DFT results

With r2SCAN+U+rVV10, we obtain for the (10-10) surface of Rb3W2Cl9 (P63/mmc) (ending in half a plane of RbCl over 2 Cl) a mean in-plane tensile surface stress of 0.0 N/m.

Calculations on the (001) surface of Sc2IrPt (P4/mmm) (ending in half a plane of Pt over Sc) with DFT-r2SCAN yield a mean in-plane tensile surface stress of 2.1 N/m.

Calculations on the (001) surface of YAlC (Cmcm) (ending in YAlC over YAlC) with r2SCAN+rVV10 yield a mean in-plane tensile surface stress of 1.1 N/m.

With DFT-r2SCAN, we obtain for a (100)-oriented Sc2S surface (P4/nmm) (half a layer of Sc2S termination above Sc2S) a mean in-plane tensile surface stress of 1.3 N/m.

Calculations on a (130)-oriented Pt3Ge2 surface (Cmcm) (Pt termination above Ge) with DFT-r2SCAN yield a mean in-plane tensile surface stress of 1.1 N/m.

Calculations on a (10-1)-oriented RbMnF4·H2O surface (C2/c) (H termination above HO) with r2SCAN+U yield a mean in-plane tensile surface stress of 0.0 N/m.

Calculations on a (111)-oriented rock-salt thulium arsenide surface (half a layer of Tm termination above As) with DFT-r2SCAN yield a mean in-plane tensile surface stress of -1.1 N/m.

Calculations on the (010) surface of Cs2LiVO4 (Cmc21) (ending in Cs over Cs and O) with DFT-r2SCAN yield a mean in-plane tensile surface stress of 0.2 N/m.

With DFT-r2SCAN, we obtain for a (01-12)-oriented ScBiS2 surface (R-3m) (S termination above BiSc) a mean in-plane tensile surface stress of -0.4 N/m.

With DFT-r2SCAN, we obtain for a (10-10)-oriented PdMgSm surface (P-62m) (Sm termination above Pd) a mean in-plane tensile surface stress of 0.4 N/m.

Calculations on the (100) face of MgTa2O6 (magnesium tantalate) (P4_2/mnm) (3 O termination above MgTa2) with DFT-r2SCAN yield a mean in-plane tensile surface stress of -0.1 N/m.

With r2SCAN+rVV10, we obtain for a (010)-oriented Cu2CsBr3 surface (Cmcm) (Cs termination above Br) a mean in-plane tensile surface stress of 0.0 N/m.

With DFT-r2SCAN, we obtain for a (101)-oriented Fe5Si2B surface (I4/mcm) (Fe termination above Si) a mean in-plane tensile surface stress of 1.4 N/m.

With DFT-r2SCAN, we obtain for a (103)-oriented Cu2GdSi2 surface (I4/mmm) (Cu termination above Si) a mean in-plane tensile surface stress of 0.4 N/m.

Calculations on a (001)-oriented TiHf5N6 surface (C2/m) (half a layer of Hf termination above 3 N) with DFT-r2SCAN yield a mean in-plane tensile surface stress of 1.5 N/m.

Calculations on the (001) surface of Ho2Al3Si2 (C2/m) (ending in Si over Ho) with DFT-r2SCAN yield a mean in-plane tensile surface stress of 2.3 N/m.

Calculations on a (111)-oriented CuCaSrGeSi2 surface (Fmmm) (GeSi termination above SrCa) with DFT-r2SCAN yield a mean in-plane tensile surface stress of 0.9 N/m.

With DFT-r2SCAN, we obtain for a (112)-oriented Rh2SmB2C surface (I4/mmm) (B termination above SmRh2C) a mean in-plane tensile surface stress of 1.4 N/m.

With DFT-r2SCAN, we obtain for the (111) surface of L12 LaSn3 (Pm-3m) (ending in LaSn3 over LaSn3) a mean in-plane tensile surface stress of 0.2 N/m.

With r2SCAN+rVV10, we obtain for a (100)-oriented Hg2MgSe3 surface (Imm2) (Hg2MgSe3 termination above Hg2MgSe3) a mean in-plane tensile surface stress of 0.3 N/m.

With DFT-r2SCAN, we obtain for a (010)-oriented In2Ca3P4 surface (Pnnm) (Ca termination above P) a mean in-plane tensile surface stress of -0.1 N/m.

With DFT-r2SCAN, we obtain for a (10-11)-oriented Zr5C4 surface (R-3m) (Zr termination above C, Zr, C, Zr, Zr, C and C) a mean in-plane tensile surface stress of 2.3 N/m.

With DFT-r2SCAN, we obtain for a (100)-oriented TlNa3Cs2O4 surface (P2_1/c) (Na termination above Na and 2 Cs) a mean in-plane tensile surface stress of 0.5 N/m.

With DFT-r2SCAN, we obtain for the (10-1) surface of RbVO2(SeO4)·3H2O (P21) (ending in half a plane of Rb2O2 over H) a mean in-plane tensile surface stress of 0.1 N/m.